First-principles data

When monoclinic SnGeSi₂O₈ [Pm, No. 6] (+2% biaxial strain in the (010) plane, other dimensions held) is calculated with GW (G₀W₀@PBE), the theoretical E_g is 3.5 eV. We ran GGA-PBE on rock-salt yttrium monoarsenide [Fm-3m, No. 225] (at 1.5 GPa) and found that its theoretical E_g is 0.0 eV. We ran GGA-PBE on a nanosheet of ordered SnS₀.₅Te₀.₅ and found that its theoretical E_g is 0.6 eV. When orthorhombic WMo₂N₃ [Cmc2₁, No. 36] (+1.5% biaxial strain in the (001) plane) is calculated with GGA-PBEsol, the theoretical E_g is 0.0 eV. We ran GGA-PBE on orthorhombic TiIrO₄ [Pmmm, No. 47] (+2% uniaxial strain along [010]) and found that its theoretical E_g is 0.0 eV. When orthorhombic FeTeS [Pmn2₁, No. 31] (+4.5% shear strain between [001] and [100]) is calculated with HSE06, the theoretical E_g is 1.4 eV. When rhombohedral ordered In₀.₅Ga₀.₅S [R3m, No. 160] is calculated with PBE0@PBE, the theoretical E_g is 2.3 eV. When tetragonal MoCoNiSi₆ [I4mm, No. 107] (+3% biaxial strain in the (001) plane, other dimensions held) is calculated with GGA-PBE, the theoretical E_g is 0.0 eV.